MoCpN(CO) adsorbed on Mo(110) | rev-vdW-DF2 | shortest bond from adsorbate Mo to surface Mo: 2.56 Å | shortest C–Mo bond length between adsorbate and surface: 2.14 Å | shortest O–Mo bond length between adsorbate and surface: 2.15 Å | shortest N–Mo bond length between adsorbate and surface: 2.06 Å | longest molybdenum-carbon bond length in the adsorbate: 2.37 Å | longest carbon-carbon bond length in the adsorbate: 1.43 Å
Mo(N(CH3)2)2(NH2) adsorbed on Mo/N-terminated β-Mo2N(001) | rev-vdW-DF2 | shortest bond from adsorbate Mo to surface Mo: 2.34 Å | shortest N–Mo bond length between adsorbate and surface: 2.15 Å | longest molybdenum-nitrogen bond length in the adsorbate: 2.14 Å | longest carbon-nitrogen bond length in the adsorbate: 1.48 Å